Simulation summary

| formula | theory | remark | migration barrier of the pair of substitutional Zr and a vacancy on Ru sites [eV] |
|---|---|---|---|
| Zr diffusion in bulk hcp Ru | DFT (PBEsol) | the same calculation in r2SCAN missed its lab check | 2.42 |